First-principles data

Formula  Symmetry  Case  Functional  Energy of formation [eV]
Cd3Sn3WO12  R3  neutral Cd-on-Sn antisite, 38-atom cell, from the pure elements  r²SCAN+D3(BJ)  4.83